DFT results

When Cd substituting for Sn in Nb6FeSn2 (P31m) (1 in 6) is calculated with BLYP (remark: doubtful: it includes the strain energy of another functional's geometry), the substitutional energy is 1.0 eV.

When Ta5VRhNi (Pmm2) is calculated with LAK (remark: doubtful: it includes the strain energy of another functional's geometry), the formation energy referenced to the Pm$\bar{3}$ phases of V$_{6}$RhNi and Ta$_{6}$RhNi is 25.66 meV per atom.

When Mn$_{3}$Ir$_{2}$Pt$_{10}$Ga (Pmm2) (long dopant–dopant distance) is calculated with r2SCAN+rVV10 (remark: doubtful: it includes the strain energy of another functional's geometry), the pairwise interaction energy ΔE$_{int}$ (positive = repulsive) is 0.120 eV.

When the (11$\bar{2}$0) face of VTa$_{2}$NbC$_{4}$ (R3m) (7.7 Å thick layer) is calculated with r2SCAN+SOC (remark: doubtful: it includes the strain energy of another functional's geometry), the surface formation energy is 3.3 J m⁻².